Q: What does DFT (r2SCAN) give for the (10-1) surface of Tb3Dy2S6 (space group C2/m)?
A: The molecular NH₃ adsorption energy (DFT, r2SCAN) is -0.98 eV.